ordered K0.5Li0.5BeAs (P-3m1) | DFT-r2SCAN | Be quadrupolar asymmetry parameter η_Q: 0.00 | size of the Be NMR quadrupolar coupling C_Q: 1.18 MHz | highest pure quadrupole resonance frequency of beryllium: 0.589 MHz | V_zz(As): 3.96 ×10²¹ V/m² | As quadrupolar asymmetry parameter η_Q: 0.00 | size of the As NMR quadrupolar coupling C_Q: 29.8 MHz